Calculated properties

1. TiSi (space group Cmmm), (100) surface, 9.0 Å film: r2SCAN meta-GGA surface energy 1.64 J/m²
2. Nb2Co2GaSb (space group I-42d): DFT (PBEsol) (remark: doubtful) mean electron effective mass 0.26 electron masses
3. magnesium nickel silicide (MgNiSi) (space group P4/nmm, no. 129), neutral antisite Ni on the Mg sublattice (Ni_Mg), 48-atom supercell: r2SCAN meta-GGA mean outward shift of the defect site's first shell of neighbours -0.096 Å, largest shift of a host atom 0.270 Å
4. rubidium gold fluoride (RbAuF6) (space group R-3, no. 148), neutral missing F atom (v_F), 24-atom supercell: HSE06 hybrid DFT computed widest gap near the Fermi level 3.093 eV, computed gap between filled and empty levels 3.093 eV, net spin moment of the cell 1 μB, largest spin moment on one atom 0.463 μB
5. LiO3 (lithium ozonide) (space group Imm2, no. 44), (100) surface plane, slab thickness = 4.1 Å: DFT (PBEsol) density of states within about 0.2 eV of the Fermi level 0.658 states/eV per atom
6. lanthanum zinc nickel germanide (LaZnNiGe2) (space group I-4m2, no. 119): HSE06 hybrid DFT density of states within about 0.4 eV of the Fermi level 0.233 states/eV per atom
7. manganese iron germanide (Mn2Fe3Ge3) (space group R-3m, no. 166): rVV10 (remark: doubtful) magnetocrystalline anisotropy (positive for an easy axis) 0.020 meV/atom, magnetocrystalline anisotropy per volume (positive for an easy axis) 0.274 MJ/m³, orbital moment of the most magnetic element 0.018 μB, energy of mixing from Mn5Ge3 and Fe5Ge3 in the Im-3m structure -39.11 meV/atom, Poisson's ratio (Hill average) 0.274, longitudinal speed of sound in a polycrystal 6.149 km/s
8. SrAgZn2In (space group Imm2), (100) surface, 4.3 Å film: r2SCAN+SOC work function 3.43 eV
9. Ca4PbTe5 (space group I4/mmm): HSE06 hybrid DFT computed band gap 1.75 eV
10. magnesium niobium oxide (Mg2Nb2O7) (space group C2/m, no. 12), (010) surface plane, slab thickness = 13.1 Å: r2SCAN+rVV10 ionization potential 7.33 eV
11. barium nickel oxide (BaNiO2) (space group Cmcm, no. 63), (100) surface plane, slab thickness = 5.6 Å: PET-MAD-S 1.6 (machine-learned potential) surface energy 1.19 J/m²
12. Te2As2Se, two-dimensional crystal: WC ionization potential 4.83 eV
13. Mn-Fe-Al compound MnFe2Al (space group F-43m, no. 216), neutral antisite Al on the Mn sublattice (Al_Mn), 32-atom supercell, referenced to the pure elements: HSE06 hybrid DFT (remark: doubtful: it includes the strain energy of another functional's geometry) formation energy -0.40 eV
14. Fe-Co-Ni compound Fe2Co2Ni (space group I4mm, no. 107): HSEsol computed band gap 0.00 eV
15. BaGeAs, (11-20) film, about 9 Å thick, with Al for the outermost As: HSE06 hybrid DFT computed band gap 0.00 eV
16. AgInTe2 (space group I-42d), Zn substituting for In, 1 in 8: HSE06 hybrid DFT (remark: doubtful: it includes the strain energy of another functional's geometry) substitution energy 0.74 eV
17. W-Co-Pt compound WCoPt2 (space group I4/mmm, no. 139), (100) surface plane, slab thickness = 7.5 Å: r2SCAN meta-GGA net magnetic moment 0.38 μB per atom
18. Rb2Sb2SSe3 (space group P1, no. 1), Bi substituting for Se (Bi_Se) (site 2 of 3), sublattice concentration 1/12: HSE06 hybrid DFT computed widest gap near the Fermi level 0.963 eV, computed gap between filled and empty levels 0.891 eV, net spin moment of the cell 1 μB, largest spin moment on one atom 0.363 μB
19. Ag-Al compound Ag5Al (space group P-62m, no. 189), (10-10) surface plane, slab thickness = 12.8 Å: PET-OMat-S (machine-learned potential) surface energy 0.89 J/m²
20. Hf-Ta-Nb compound HfTaNb (space group I4mm, no. 107), (100) surface plane, slab thickness = 6.7 Å: r2SCAN+SOC (remark: doubtful: it includes the strain energy of another functional's geometry) surface energy 2.27 J/m²
21. rubidium indium bismuth hydride (RbInBiH) (space group R3m, no. 160), Ge substituting for Bi (Ge_Bi), sublattice concentration 1/8: vdW-DF2 computed gap between filled and empty levels 0.000 eV
22. Fe-Ni compound Fe7Ni2, thin film exposing the (0001) face, around 7 Å thick, {111} surface in the parent cubic setting, substitutional Mn on the outermost Fe sites: PBEsol+SOC computed band gap 0.00 eV
23. silver zinc gallium selenide (AgZnGaSe3) (space group Cm, no. 8), neutral antisite Zn on the Ga sublattice (Zn_Ga), 36-atom supercell, referenced to the pure elements: r2SCAN meta-GGA formation energy 0.35 eV
24. Cu3P2O8 (space group R3, no. 146), Si substituting for P (Si_P) (site 2 of 2), sublattice concentration 1/4: r2SCAN meta-GGA (remark: not the ground state) lattice constant a 7.554 Å, lattice constant c 9.281 Å, mean distance from the doped site to its 4 nearest neighbours 1.637 Å, change in volume per atom -0.663 %
25. Pt-Zn-In compound PtZnIn, thin film exposing the (110) face, thickness of about 11 Å, with substitution of the outermost In by Sn: MS0 work function 4.47 eV
26. scandium germanide (Sc5Ge3) (space group Fmmm, no. 69), Mn substituting for Sc (Mn_Sc) (14-fold site), sublattice concentration 1/20: HSE06 hybrid DFT (remark: doubtful: the cells may be in different spin or electronic states, so their differences needn't come from the stated change) substitution energy 0.67 eV
27. Ti-Al compound TiAl5 (space group C2/m, no. 12), (010) surface plane, slab thickness = 17.1 Å: r2SCAN meta-GGA density of states within about 0.2 eV of the Fermi level 0.527 states/eV per atom
28. (010) Ba2GeNAs surface (space group P2_1/m, no. 11), slab thickness = 10.4 Å: DFT (PBEsol) electron affinity 2.76 eV
29. Au-Ag-Zn compound Au3AgZn4 (space group R-3m, no. 166), neutral missing Au atom (v_Au) (14-fold site), 32-atom supercell: HSE06 hybrid DFT density of states within about 0.4 eV of the Fermi level 0.219 states/eV per atom
30. K4Ag2SbBi (space group Amm2, no. 38): WC (remark: doubtful: it includes the strain energy of another functional's geometry) formation energy -0.35 eV per atom
31. Co-Pt compound CoPt, thin film exposing the (001) face, thickness of about 7 Å, with substitution of the outermost Pt by Rh: optPBE-vdW spin polarisation near the Fermi level -34.12 %, largest spin moment on one atom 1.851 μB
32. barium magnesium bismuth hydride (BaMgBiH) (space group P3m1, no. 156), (11-20) surface plane, slab thickness = 12.0 Å: HISS (remark: doubtful: it includes the strain energy of another functional's geometry) surface energy 0.59 J/m²